Q: What does r2SCAN give for tetragonal Ga2PtIrLa (P4/nmm, no. 129)?
A: The reflectance at a wavelength of 450 nm is 51 %, the reflectance at a wavelength of 550 nm is 52 %, the reflectance at a wavelength of 633 nm is 54 % and the reflectance at a wavelength of 650 nm is 53 %.

Q: What does r2SCAN give for monoclinic AlWTi3 (C2/m, no. 12)?
A: The C44 is 71.5 GPa, the C55 is 75.7 GPa, the C66 is 47.1 GPa, the C15 is 4.3 GPa, the C25 is 9.4 GPa and the C35 is -23.7 GPa.

Task: estimate the r2SCAN result for cubic PuLuRa2O6 (Fm-3m, no. 225).
Answer: energy above the ground-state hull 0.0 meV atom⁻¹, E_coh 6.06 eV per atom, ρ_calc 9.76 g/cc and heat of formation with spin-orbit effects included -3.351 eV per atom

Q: What does r2SCAN give for orthorhombic AgCa2Si3 (Fmmm, no. 69)?
A: The C11 is 188 GPa, the C12 is 22.1 GPa, the C13 is 50.2 GPa, the C22 is 92.5 GPa, the C23 is 21.5 GPa and the C33 is 190 GPa.

Q: What does r2SCAN give for cubic AgNi6La12 (Im-3, no. 204)?
A: The reflectance at a wavelength of 450 nm is 52 %, the reflectance at a wavelength of 550 nm is 58 %, the reflectance at a wavelength of 633 nm is 62 % and the reflectance at a wavelength of 650 nm is 63 %.

Task: estimate the r2SCAN+rVV10 result for monoclinic Sc2Cs3As3 (P21/m, no. 11).
Answer: nearest-neighbour Sc–As distance 2.60 Å and nearest-neighbour Cs–As distance 3.53 Å

Q: What does HSE06 give for triclinic C2H14F2Fe2N2O10S2 (P-1, no. 2)?
A: The computed direct band gap is 4.42 eV.

Task: estimate the r2SCAN result for tetragonal Sc5SiS4 (I4/m, no. 87).
Answer: resistivity–mean free path product along the worst axis 16.6 ×10⁻¹⁶ Ω m²

Q: What does r2SCAN give for Ba2LaPaO6 (P21/c)?
A: The volume is 17.9 Å3/atom.

Q: What does r2SCAN give for monoclinic CrMoSi4 (C2/m, no. 12)?
A: The C11 is 516 GPa, the C12 is 96.4 GPa, the C13 is 78.4 GPa, the C22 is 402 GPa, the C23 is 118 GPa and the C33 is 434 GPa.

Q: What does r2SCAN give for tetragonal Zr2GeSiS2 (P-4m2, no. 115) (remark: metallic, and in good metals electrons carry most of the heat)?
A: The bulk/shear modulus ratio is 1.45, the longitudinal sound velocity vL is 6.75 km/s, the vt is 4.04 km/s, the average acoustic velocity is 4.48 km/s, the Debye temperature (ΘD) is 514 K and the lower limit of lattice thermal conductivity is 1.2 W m⁻¹ K⁻¹.

Q: What does r2SCAN give for orthorhombic SnSr2Si2 (Cmmm, no. 65)?
A: The number of 5s electrons per tin atom in filled states is 1.7, the occupied Sn 5s band center relative to the Fermi level is -6.92 eV, the number of 5p electrons per tin atom in filled states is 3.2, the occupied Sn 5p band center relative to the Fermi level is -1.94 eV, the number of 3p electrons per silicon atom in filled states is 3.3 and the occupied Si 3p band center relative to the Fermi level is -3.02 eV.